| Crystal | Symmetry | System | Method | Remark | Highest zone-center phonon frequency [cm-1] |
|---|---|---|---|---|---|
| WN2 | No. 187 | +2% uniaxial strain along [1-100], other dimensions held | GGA-PBEsol | without LO-TO splitting | 1062 |
| ZrVSi4 | No. 13 | - | SevenNet-0 (machine-learned potential) | without LO-TO splitting | 374 |
| Fe2CoPt | No. 63 | - | PET-OMat-S (machine-learned potential) | without LO-TO splitting | 266 |
| ordered Ga0.5Al0.5Sb | No. 115 | -3% biaxial strain in the (001) plane | r²SCAN | without LO-TO splitting | 345 |